H at an interstitial site near the interface between the MoS₂ monolayer and its amorphous Al₂O₃ overlayer, depth of 0.4 Å in amorphous Al₂O₃ from interface 1, 1 O neighbor(s) in charge state +1, 1 S neighbor(s) in charge state -1; HISS (remark: one site in one model; one charge is only metastable; the same calculation in HSE06 missed its lab check); thermodynamic charge transition level ε(+1/-1) relative to the valence band maximum of monolayer MoS₂: 2.82 eV